DFT results

rev-vdW-DF2 predicts that a Bi$_{\mathrm{Hf}}$ center in HfZrTiTe$_{6}$ in P3m1, trigonal (1 of 4 replaced) (remark: doubtful: it includes the strain energy of another functional's geometry) has a substitution energy of 2.98 eV.
BEEF-vdW predicts that a Ni$_{\mathrm{Co}}$ center in Co$_{2}$ZnGe in P4/mmm, tetragonal (1 of 16 replaced) (remark: doubtful: it includes the strain energy of another functional's geometry) has a substitution energy of -0.34 eV.
LDA predicts that Au substituting for Sn in hexagonal Mn3Sn in P63/mmc (1 in 6) (remark: doubtful: it includes the strain energy of another functional's geometry) has a substitution energy of 1.12 eV.
PET-MAD-S 1.6 (machine-learned potential) gives a Sc$_{\mathrm{Sr}}$ center (site 1 of 2) in BaSr$_{2}$Cu in R3m, rhombohedral (1 of 14 replaced) a substitution energy of 0.68 eV.
PBEsol predicts that P substituting for As (next to 3 Hf and 3 Y) in Y5Hf3As8 in R-3m (1 in 16) has a substitution energy of -0.33 eV.
r²SCAN+rVV10 predicts that Ga substituting for Co in RhCoAl2 in Fm-3m (1 in 8) has a substitution energy of 2.10 eV.
PET-OMat-S (machine-learned potential) gives a Sn$_{\mathrm{In}}$ center (12-fold site) in YbCoIn$_{5}$ in P4/mmm, tetragonal (1 of 20 replaced) a substitution energy of -0.04 eV.
r²SCAN predicts that an Au$_{\mathrm{Mo}}$ center in Mo$_{3}$Ir in Pm-3n, cubic (1 of 24 replaced) has a substitution energy of 0.92 eV.
r²SCAN+D3(BJ) predicts that a Hg$_{\mathrm{Ag}}$ center in AgS$_{2}$ in Fmmm, orthorhombic (1 of 10 replaced) has a substitution energy of 0.58 eV.
r²SCAN+rVV10 predicts that Sb substituting for Se (site 2 of 3) in InGa3TeSe3 in P3m1 (1 in 12) (remark: doubtful: it includes the strain energy of another functional's geometry) has a substitution energy of 1.66 eV.
BLYP predicts that an In$_{\mathrm{Zn}}$ center (site 2 of 4) in Hg$_{3}$Zn$_{4}$Te$_{7}$ in P1, triclinic (1 of 8 replaced) (remark: doubtful: it includes the strain energy of another functional's geometry) has a substitution energy of 0.49 eV.
PET-OMat-S+D3(BJ) (machine-learned potential) gives a Mg$_{\mathrm{Bi}}$ center in Bi$_{2}$OS$_{2}$ in Ibam, orthorhombic (1 of 12 replaced) a substitution energy of -1.79 eV.
r²SCAN predicts that a W$_{\mathrm{Hf}}$ center (14-fold site) in Hf$_{4}$O in C2/c, monoclinic (1 of 24 replaced) has a substitution energy of 2.10 eV.
PET-MAD-S 1.6 (machine-learned potential) predicts that a Te$_{\mathrm{S}}$ center in kesterite Cu$_{2}$ZnSnS$_{4}$ (1 of 16 replaced) has a substitution energy of 0.98 eV.
r²SCAN-L predicts that a Ga$_{\mathrm{Al}}$ center in AlB$_{2}$P$_{3}$ in Pmm2, orthorhombic (1 of 8 replaced) (remark: doubtful: it includes the strain energy of another functional's geometry) has a substitution energy of 0.30 eV.
r²SCAN+rVV10 predicts that a P$_{\mathrm{Se}}$ center (3-fold site) in GeSb$_{2}$SeTe$_{3}$ in Pm, monoclinic (1 of 4 replaced) has a substitution energy of 1.16 eV.
SevenNet-l3i5 (machine-learned potential) gives a P$_{\mathrm{As}}$ center in In$_{4}$AsSb$_{3}$ in P-1, triclinic (1 of 4 replaced) a substitution energy of -0.29 eV.
LDA predicts that a Sn$_{\mathrm{Al}}$ center in Sc$_{2}$ZnAl$_{2}$ in P4/mbm, tetragonal (1 of 16 replaced) (remark: doubtful: it includes the strain energy of another functional's geometry) has a substitution energy of -0.17 eV.
HSE06 gives Hf substituting for Pt in PtIn2 in Fm-3m (1 in 8) a substitution energy of 3.72 eV.
optPBE-vdW gives a Re$_{\mathrm{Sb}}$ center (site 2 of 3) in SbTe in P-3m1, trigonal (1 of 18 replaced) a substitution energy of 1.85 eV.
r²SCAN+D3(BJ)-ATM predicts that a Sn$_{\mathrm{In}}$ center in TaRu$_{2}$In in P4/mmm, tetragonal (1 of 8 replaced) (remark: doubtful: it includes the strain energy of another functional's geometry) has a substitution energy of 0.53 eV.
PET-OMAD-S+D3(BJ) (machine-learned potential) predicts that lead at the zinc position (PbZn) in stannite-type copper zinc germanium sulfide (1 in 4) has a substitution energy of 1.83 eV.
PET-OMAD-S (machine-learned potential) gives Ge substituting for C (site 3 of 3) in Sn3Si4C3 in P1 (1 in 9) a substitution energy of -0.29 eV.
HSE06+D3(BJ) predicts that a Sb$_{\mathrm{S}}$ center (site 2 of 4) in In$_{7}$GaSe$_{4}$S$_{4}$ in P3m1, trigonal (1 of 12 replaced) (remark: doubtful: it includes the strain energy of another functional's geometry) has a substitution energy of 2.78 eV.
HSE06 gives a Si$_{\mathrm{Ge}}$ center (7-fold site) in Y$_{2}$PtAl$_{6}$Ge$_{4}$ in R-3m, rhombohedral (1 of 16 replaced) (remark: doubtful: it includes the strain energy of another functional's geometry) a substitution energy of 0.24 eV.
rVV10 predicts that a B$_{\mathrm{Sb}}$ center in tellurantimony (Sb$_{2}$Te$_{3}$) (1 of 14 replaced) has a substitution energy of 2.02 eV.
HSE06 gives a Ni$_{\mathrm{Au}}$ center in NaAuO$_{2}$ in Cmcm, orthorhombic (1 of 8 replaced) (remark: doubtful: it includes the strain energy of another functional's geometry) a substitution energy of -2.16 eV.
r²SCAN+rVV10 gives a Pb$_{\mathrm{Cd}}$ center in zinc-blende CdSe in F-43m, cubic (1 of 16 replaced) a substitution energy of 0.94 eV.
PBEsol predicts that a Pt$_{\mathrm{Ni}}$ center (next to 10 Cu and 2 Ni) in Ni$_{5}$Cu$_{7}$ in C2/m, monoclinic (1 of 15 replaced) has a substitution energy of -0.31 eV.
r²SCAN gives a Cd$_{\mathrm{Tc}}$ center in VTc in Pm-3m, cubic (1 of 16 replaced) a substitution energy of 2.43 eV.
PBEsol predicts that a Bi$_{\mathrm{In}}$ center in wolframite InNbO$_{4}$ (1 of 4 replaced) has a substitution energy of 1.09 eV.
HSE06 gives a Ba$_{\mathrm{Mg}}$ center in geikielite (MgTiO$_{3}$) (1 of 14 replaced) a substitution energy of 2.17 eV.